DFT results

## TiS2 (Fm-3m, no. 225), pressure: 4 GPa
DFT-PBE results
remark: doubtful: it includes the strain energy of another functional's geometry
relative enthalpy ΔH vs. the P42/nmc polymorph: 87.85 meV per atom